Compound; Symmetry; Theory; Remark; Heat of formation [eV/atom]; expt.
tetragonal AgIn₃Sb₃; I4mm; HSE06; doubtful: it includes the strain energy of another functional's geometry; 0.14; -
cubic germanium dioxide (GeO₂); Fm3̄m; MACE-MPA-0 (machine-learned potential); doubtful: it includes the strain energy of another functional's geometry; -1.21; GeO2 (hexagonal, P3121): formation enthalpy -132.6 kcal/mol
monoclinic TiWCoAl₆; P2; r²SCAN; -; -0.15; -
orthorhombic K₂PdS₂; Cmc2₁; vdW-DF3-opt1; doubtful: it includes the strain energy of another functional's geometry; -1.04; -
alpha-niobium dioxide; I4₁/a; MACE-MPA-0 (machine-learned potential); -; -2.61; formation enthalpy -795.3 kJ/mol, or -2.748 eV/atom (α, 298 K)
LaCoPtSi2; P4/nmm; LDA; doubtful: it includes the strain energy of another functional's geometry; -0.95; -
orthorhombic Ti₄C₃O; Cmmm; HSE06; -; -1.49; -
rhombohedral Pb₄Sn₃Te₇; R3m; r²SCAN; -; -0.40; -